DFT results

Q: What does r²SCAN give for a Ga atom (bonded to 4 O; 3.58 Å from the defect) at an O vacancy holding one H (charge +1; as H on metal; the missing O was bonded to 1 In, 1 Ga and 2 Zn; nearest metals Zn at 2.1 Å, Ga at 2.1 Å, In at 2.1 Å, Zn at 2.3 Å and Zn at 3.3 Å) in InGaZnO$_4$ (amorphous) (remark: such values missed their lab check; a learned potential made the glass)?
A: The quadrupole coupling C_Q of ⁷¹Ga is 16.4 MHz and the field-gradient asymmetry η is 0.23.